{"compound": "Al4N2AsP", "space_group": "No. 9", "method": "DFT (PBEsol)", "density of states N(E) averaged over approximately EF ± 0.4 eV [states/eV per atom]": 0.098, "energy relative to the composition-weighted average of Al2NP and Al2NAs in their Pmn21 forms [meV atom⁻¹]": 4.623}
{"compound": "Ir4CuAl5", "space_group": "No. 123", "method": "PET-MAD-S 1.6 (machine-learned potential)", "single-crystal elastic constant C44 [GPa]": 126.9, "isotropic Poisson ratio (VRH)": 0.284, "longitudinal sound velocity vl (polycrystalline) [km/s]": 4.992, "transverse acoustic velocity vT in polycrystalline form [km/s]": 2.744, "θD from the mean sound velocity [K]": 383.6}
{"compound": "MgZr2Rh", "space_group": "No. 99", "method": "DFT (PBEsol)", "single-crystal elastic constant C13 [GPa]": 71.31, "single-crystal elastic constant C33 [GPa]": 123.4, "single-crystal elastic constant C44 [GPa]": 69.34, "isotropic Poisson ratio (VRH)": 0.271, "longitudinal sound velocity vl (polycrystalline) [km/s]": 5.045, "transverse acoustic velocity vT in polycrystalline form [km/s]": 2.830}
{"compound": "Sc2InSe", "space_group": "No. 194", "method": "PET-OMAD-S (machine-learned potential)", "single-crystal elastic constant C44 [GPa]": 58.16, "isotropic Poisson ratio (VRH)": 0.273, "longitudinal sound velocity vl (polycrystalline) [km/s]": 4.817, "transverse acoustic velocity vT in polycrystalline form [km/s]": 2.694, "θD from the mean sound velocity [K]": 319.8}
{"compound": "RuIr4", "space_group": "I4/m", "method": "LDA (VWN)", "density of states N(E) averaged over approximately EF ± 0.2 eV [states/eV per atom]": 0.898}
{"compound": "InGa2AlAs4", "space_group": "No. 12", "method": "WC", "remark": "doubtful", "density of states N(E) averaged over approximately EF ± 0.4 eV [states/eV per atom]": 0.385}
{"compound": "ScGeNbO6", "space_group": "No. 102", "system": "neutral point defect V(Ge), 36 atoms per supercell", "method": "r2SCAN+D3(BJ)-ATM", "total spin magnetic moment of the cell [μ_B]": 4, "highest spin moment of any atom [μ_B]": 0.775}
{"compound": "K2HOCl (100) surface", "space_group": "No. 11", "system": "12.1 Å thin film", "method": "DFT (PBEsol)", "E_vac − E_CBM [eV]": 0.9}
{"compound": "Ni2Al5 (001) surface", "space_group": "No. 15", "system": "16.5 Å thin film", "method": "HSE03", "E_vac − EF [eV]": 4.4}
{"compound": "Ti2NbCN2", "space_group": "I4/mmm", "method": "DFT-LDA", "density of states N(E) averaged over approximately EF ± 0.2 eV [states/eV per atom]": 0.351}
{"compound": "BaGa3Al", "system": "thin (100)-oriented layer, thickness of about 11 Å, with substitution of the outermost Al by Mg", "method": "HISS", "calculated band gap Eg [eV]": 0.0}
{"compound": "AcMnOTe2", "space_group": "No. 12", "system": "neutral point defect Ar(i), 30 atoms per supercell, pure elements as reference", "method": "r2SCAN meta-GGA", "remark": "not the ground state", "formation energy E_f [eV]": 4.5}